PET-OMat-S (machine-learned potential) predicts that CaCdSi (calcium cadmium silicide) (#194) has a shear modulus (Hill average) of 38.88 GPa, a Young's modulus (Hill average) of 91.72 GPa, an elastic constant C11 of 127.9 GPa, an elastic constant C12 of 43.41 GPa, an elastic constant C13 of 21.94 GPa and an elastic constant C33 of 50.99 GPa.
PET-OMat-S (machine-learned potential) predicts that ordered Mg₀.₂Cd₀.₈S₀.₄Se₀.₆ (#160) has a shear modulus (Hill average) of 16.22 GPa, a Young's modulus (Hill average) of 43.70 GPa, an elastic constant C11 of 73.83 GPa, an elastic constant C12 of 36.67 GPa, an elastic constant C13 of 32.26 GPa and an elastic constant C33 of 79.34 GPa.
SevenNet-l3i5 (machine-learned potential) gives Ba₂TlVO₆ (barium thallium vanadium oxide) (#225) a shear modulus (Hill average) of 50.03 GPa, a Young's modulus (Hill average) of 131.3 GPa, an elastic constant C11 of 174.8 GPa, an elastic constant C12 of 87.16 GPa, an elastic constant C44 of 54.67 GPa and a Poisson's ratio (Hill average) of 0.312.
SevenNet-0 (machine-learned potential) predicts that Cd₅MgS₄Se₂ (#25) has a shear modulus (Hill average) of 11.76 GPa, a Young's modulus (Hill average) of 32.53 GPa, a Poisson's ratio (Hill average) of 0.383, a longitudinal speed of sound in a polycrystal of 3.713 km/s, a transverse speed of sound in a polycrystal of 1.619 km/s and an elastic Debye temperature of 181.7 K.